Calculated properties

According to r²SCAN-D4/SMD//B3LYP-D4, the aqueous oxidation of the Ge-Si bond in Ge(OH)3-SiH3, a cluster model of SiGe, by peracetic acid with HF (microsolvated by 3 additional waters, 1 M etchant with its components preassociated, oxidation via a stepwise route) (remark: this method missed its lab check; in ωB97M-V/SMD it lies below a neighboring minimum, so is no barrier from that side) has a Gibbs energy of the third transition state relative to the separated reactants (H transfer, 25 °C) of 33.3 kJ/mol and a Gibbs energy of the sixth transition state relative to the separated reactants (H transfer, 25 °C) of -11.0 kJ/mol.